Calculated properties

Task: estimate the hybrid DFT (HSE06) result for the cubic TaW(110) surface [Fd3̄m, no. 227] (thickness t = 4.5 Å).
Answer: calculated band gap E_g 0.0 eV

Q: What does v2-sregTM give for the orthorhombic silver aluminum telluride(110) surface [Pmn2₁, no. 31] (thickness t = 7.9 Å)?
A: The ionization potential is 5.6 eV.

Task: estimate the PET-MAD-S 1.6 (machine-learned potential) result for hexagonal YPdCd [P6̄2m, no. 189].
Answer: elastic modulus C44 39.23 GPa, ω_max(Γ) of the simulation cell 170.1 1/cm, Poisson's ratio (Voigt–Reuss–Hill average) 0.359, longitudinal acoustic velocity (polycrystalline average) 3.733 km s⁻¹, speed of sound (shear waves, polycrystal) 1.751 km s⁻¹ and Θ_D (elastic) 210.7 K

Q: What does PET-OMat-S (machine-learned potential) give for a neutral Se vacancy (site 2 of 2) in Sc4Se3S [Cmmm] (32-atom cell, from the pure elements)?
A: The ΔE_f is 3.7 eV.

Task: estimate the DFT (PBEsol) result for orthorhombic HfZr₂Pt₃Al₃ [Amm2, no. 38] (remark: doubtful: the cells may differ in a second way, such as a distortion that only some of them made, so their differences needn't come from the stated change).
Answer: density of states N(E) averaged over approximately E_F ± 0.4 eV 0.599 states/eV per atom

Task: estimate the vdW-DF-C09 result for the tetragonal AgBSe₂(110) surface [I4̄2d, no. 122] (thickness t = 8.0 Å).
Answer: electron affinity (EA) 3.6 eV

Task: estimate the r²SCAN+rVV10 result for rhombohedral CrSb₃S₈ [R3̄m, no. 166].
Answer: average volume per atom 22 A^3/atom

Task: estimate the hybrid DFT (HSE06) result for Pt_{Hg} in monoclinic Hg₂Mo₂O₇ [P2/c, no. 13] (1 out of 8).
Answer: unit cell dimension a 5.966 Å, lattice parameter b 3.964 Å, length of lattice vector c 14.62 Å, mean dopant–nearest-neighbour distance 1.948 Å and relative change in volume per atom -3.044 %